DFT results

Q: What does DFT (PBEsol) give for geikielite (MgTiO3) (R-3) (at 2.5 GPa) (remark: doubtful)?
A: The effective mass of electrons is 3.62 m_e.

Q: What does DFT (LDA) give for HfSiC₂ (P6₃mc)?
A: The effective mass of electrons is 0.47 m_e.

Q: What does SCAN give for SnGe₃Se₃Te (Pm) (applied [100]–[010] shear of +5.4%) (remark: doubtful: the gap is so narrow that the bands may be inverted)?
A: The effective mass of electrons is 0.20 m_e.

Q: What does DFT (PBEsol) give for cubic Ba2BiTaO6 (Fm-3m)?
A: The effective mass of electrons is 0.67 m_e.